First-principles data

At the PBEsol level, the neutral V_N defect in HfNbCN (space group R3m, No. 160) (28-site supercell, all Δμ = 0 relative to the elemental phases) shows a formation enthalpy of 2.37 eV.